At the r²SCAN level, W2MoC2Si in Amm2 shows an E_f of -0.03 eV atom⁻¹. At the GGA-PBEsol level, ordered Mg0.5Cd0.5SiSb0.5As1.5 in P1 shows an E_f of -0.13 eV atom⁻¹. At the vdW-DF3-opt1 level, YC6 in R-3m shows an E_f of -0.08 eV atom⁻¹. At the r²SCAN+D3(BJ) level, BeAg2SnSe4 in I-4 (remark: doubtful: it includes the strain energy of another functional's geometry) shows an E_f of -0.43 eV atom⁻¹. At the r²SCAN level, HfPt2S4Se2 in P-3m1 (remark: doubtful: it includes the strain energy of another functional's geometry) shows an E_f of -0.90 eV atom⁻¹. According to PET-OMat-S (machine-learned potential), Li2TlSbBr6 in R-3 has an E_f of -1.19 eV atom⁻¹. At the r²SCAN level, CsYZnSe3 in Cmcm shows an E_f of -1.67 eV atom⁻¹. At the GGA-PBEsol level, Li2GeSSe2 in Cmc2_1 shows an E_f of -0.80 eV atom⁻¹. According to r²SCAN, LaZrAu2Ge2 in P-3m1 has an E_f of -0.75 eV atom⁻¹. At the r²SCAN level, CsKAuBi in Ama2 shows an E_f of -0.52 eV atom⁻¹. At the vdW-DF3-opt1 level, Ti2NbGe3 in P-6m2 (remark: doubtful: it includes the strain energy of another functional's geometry) shows an E_f of -0.40 eV atom⁻¹. According to rVV10, WNb3SSe7 in P3m1 has an E_f of -0.75 eV atom⁻¹. According to r²SCAN, CrFe2Ir9 in P-3m1 has an E_f of -0.12 eV atom⁻¹. At the r²SCAN+D3(BJ) level, ordered HfS0.5Se0.5Te in Pm shows an E_f of -1.34 eV atom⁻¹. At the HSE level, SrBi2HfO6 in R3 shows an E_f of -2.19 eV atom⁻¹. At the rVV10 level, Cd2SPo in I-42d shows an E_f of -0.43 eV atom⁻¹. According to MACE-MPA-0 (machine-learned potential), SnWS4 in R3m (remark: doubtful: it includes the strain energy of another functional's geometry) has an E_f of -0.34 eV atom⁻¹. At the HSE level, Mn3Fe2NiAl6 in Cmmm (remark: doubtful: it relaxed to a cell whose proportions differ from the given one's by over 8%) shows an E_f of -0.23 eV atom⁻¹. At the GGA-PBEsol level, ZnTl2SiP4 in I-42m shows an E_f of -0.02 eV atom⁻¹. At the HSE level, Cu2AgSbTe4 in C2/m shows an E_f of -0.05 eV atom⁻¹. At the GGA-PBEsol level, Fe3Co4Ga in P4/mmm shows an E_f of -0.13 eV atom⁻¹. According to optB86b-vdW, Ag2CdGeS2Se2 in Fmm2 (remark: doubtful: it includes the strain energy of another functional's geometry) has an E_f of -0.31 eV atom⁻¹. According to r²SCAN, In6GaSbAs6 in R3m has an E_f of -0.37 eV atom⁻¹. According to SevenNet-0 (machine-learned potential), ordered AlAs0.8Sb0.2 in R3m has an E_f of -0.42 eV atom⁻¹.